Computed values

At the r2SCAN+rVV10 level, RuO4 adsorbed on Mo(110)-(2×1)-O (0.5 ML, threefold hollow sites) (in-plane cell area 1.12 nm²) (remark: includes a rearrangement of the surface; the adsorbed molecule has a nearly broken bond) shows a shortest distance from the molecule's O to the surface's Mo of 2.06 Å, an elongation of the molecule's most stretched Ru-O bond on adsorption of 22 % and a net Bader charge of the adsorbed molecule of -2.33 e.